First-principles data

a lone Sn atom on free-standing graphene with a 4-vacancy cluster comprising one C site and its three adjacent sites (at the saddle point for penetration through the sheet) was studied in r2SCAN+rVV10 (remark: the spin state depends on the k-mesh; a lower path may be missing), where its Hirshfeld spin moment of Sn equals 0.00 μB and its spin moment of the whole cell (N↑ − N↓) equals 0 μB.

one Sn atom on free-standing pristine monolayer 1T-PtS2 (where it lands) was studied in r2SCAN+rVV10 (remark: the spin state depends on the k-mesh), where its Hirshfeld spin moment of Sn equals 0.00 μB and its spin moment of the whole cell (N↑ − N↓) equals 0 μB.